Simulation summary

Compound; Space group; System; Method; Remark; Result
Hf3C2O; C2/m; (100) surface, 14.6 Å thick film; PBEsol; -; surface energy σ 2.70 J m⁻²
Al7Au2Y3; R-3m; -; WC; doubtful: it includes the strain energy of another functional's geometry; formation energy per atom -0.63 eV/atom